Computed values

Q: What does r²SCAN+rVV10//rev-vdW-DF2 give for loss of one I atom from adsorbed SiCl<sub>2</sub>I<sub>2</sub> to the surface, forming SiCl<sub>2</sub>I* and I*, on Si-terminated TiSi<sub>2</sub> (C54) (111) (remark: the same calculation in rev-vdW-DF2 missed its lab check)?
A: The activation barrier from the adsorbed reactant is 0.29 eV and the energy of the transition state relative to the gas-phase reactant is -0.29 eV.

Task: estimate the r²SCAN+rVV10//rev-vdW-DF2 result for the reaction SiICH2CHCH2(a) → SiCH2CHCH2(a) + I(a) on IrSi(011), Si termination, b < a < c axis convention (remark: the same calculation in rev-vdW-DF2 missed its lab check).
Answer: activation barrier from the adsorbed reactant 0.54 eV